DFT results

PBEsol predicts that the (111) surface of Hf2Ru6C in Fm-3m (13.7 Å film) has a density of states within about 0.2 eV of the Fermi energy of 1.088 states/eV per atom.

LDA gives the (100) CoNi3 surface in Imm2 (3.7 Å slab) (remark: doubtful: it includes the strain energy of another functional's geometry) a γ_surf of 3.48 J/m^2.

HSE06 gives SnSi3O8 in P3m1 a computed band gap of 5.22 eV.

r2SCAN gives Ni_Cu in BaCu2Al3 in P6/mmm (1 out of 12) a density of states within about 0.4 eV of the Fermi energy of 0.373 states/eV per atom.

PBEsol gives the (11-20) ordered Cd0.25Hg0.75S0.5Te0.5 surface in R3m (8.7 Å slab) an electron affinity (EA) of 4.45 eV.

MS1 gives MoCo2Al in P4/mmm a density of states within about 0.2 eV of the Fermi energy of 0.320 states/eV per atom and a Fermi-surface average of vF of 5.681 10⁵ m/s.

r2SCAN gives the (010) surface of Fr2Zn2Te3 in C2/m (8.9 Å film) (remark: doubtful: the cells may differ in a second way, such as a distortion that only some of them made, so their differences needn't come from the stated change) a γ_surf of 0.13 J/m^2.

HSE06 gives Y4Ag3Zn in P4/mmm a density of states within about 0.4 eV of the Fermi energy of 0.573 states/eV per atom.

HISS+SOC predicts that the (100) AuAsO3 surface in C2/m (4.8 Å slab) has an electron affinity (EA) of 4.41 eV.

vdW-DF3-opt2 gives the (110) La3Au2As4 surface in C2/m (7.9 Å slab) an E_vac − EF of 4.10 eV.

HSEsol gives CuNiV2O7 in Cc an effective mass of electrons of 3.23 m0.

PBEsol predicts that Ge_Mg in MgVO3 in Cmcm (1 out of 8) has a substitution energy E_sub of 4.18 eV.